Computed values

| compound | symmetry | method | result |
|---|---|---|---|
| CaMg5Pd2 | #71 | r²SCAN | interband ε2 (0.5 eV) 108; interband ε2 (0.75 eV) 55; interband ε2 (1 eV) 32; interband ε2 (1.25 eV) 19; interband ε2 (1.5 eV) 12; interband ε2 (2 eV) 6.8 |
| Mg4In5Bi | Pmmm | r²SCAN | interband ε2 (0.5 eV) 184; interband ε2 (0.75 eV) 104; interband ε2 (1 eV) 64; interband ε2 (1.25 eV) 45; interband ε2 (1.5 eV) 34; interband ε2 (2 eV) 21 |
| AuPt2Ti2 | #127 | r²SCAN | interband ε2 (0.5 eV) 54; interband ε2 (0.75 eV) 44; interband ε2 (1 eV) 39; interband ε2 (1.25 eV) 35; interband ε2 (1.5 eV) 26; interband ε2 (2 eV) 22 |
| CrO6V2 | #136 | r2SCAN+U | interband ε2 (3 eV) 3.5; interband ε2 (5 eV) 5.8 |